Computed values

GGA-PBEsol predicts that siderite (FeCO3) (AFM, alternating (0001) planes) has a DOS near EF (about ±0.2 eV) of 1.123 states/eV per atom, a largest local magnetic moment (spin contribution) of 3.518 μ_B and a ΔE relative to the FM-initialized calculation of 19.33 meV per Fe atom. In experiments on FeCO3 (calcite type, R-3c), the ordered moment is 5 μB (for Fe, neutron diffraction). GGA-PBE gives NbWSi (space group No. 189) (remark: doubtful) a DOS near EF (about ±0.2 eV) of 0.370 states/eV per atom.